r²SCAN predicts that FePtAu2 (P4mm, no. 99) has an occupation n_3d per Fe atom of 6.5, a DOS-weighted average of E − E_F over occupied Fe 3d states of -3.41 eV, an occupation n_5d per Pt atom of 9.1, a DOS-weighted average of E − E_F over occupied Pt 5d states of -3.35 eV, an occupation n_5d per Au atom of 9.7 and a DOS-weighted average of E − E_F over occupied Au 5d states of -4.57 eV. r²SCAN predicts that TaCoIrAl (F-43m, no. 216) has a bulk modulus K of 236 GPa. r²SCAN predicts that Ba2Pd3Ga4Sn (P-4m2, no. 115) has a perceptual lightness L* of 82, an a* of 0.00, a CIELAB b* of 10 and a CIE 1976 a,b chroma of 10. r2SCAN+rVV10 gives BaIn2Sb2 (R-3m, no. 166) a solar absorptance of an opaque sample of 58 %, a daylight transmission at 10 nm thickness of 27 %, a width of the energy range where the principal components of Re ε differ in sign of 0.00 eV and a mean imaginary part of the interband dielectric function from 800 to 2500 nm of 3.1. r²SCAN gives BaSm2ZnO5 (Pnma, no. 62) an average Bader volume of Ba of 23.5 Å3, an average Bader volume of Sm of 14.8 Å3, an average Bader volume of Zn of 9.6 Å3 and an average Bader volume of O of 13.7 Å3. r²SCAN gives Au2NiAl (P4mm, no. 99) a ρ × λ (worst axis) of 10.6 ×10⁻¹⁶ Ω m². r²SCAN gives Y2Pt4InGa3 (P-4m2, no. 115) a perceptual lightness L* of 76, an a* of 0.00, a CIELAB b* of 13 and a CIE 1976 a,b chroma of 13. r2SCAN+U gives Ba3ScMo2O9 (Cm) an occupation n_2p per O atom of 5.0 and a mean energy of the filled oxygen 2p states measured from the valence band edge of -3.62 eV.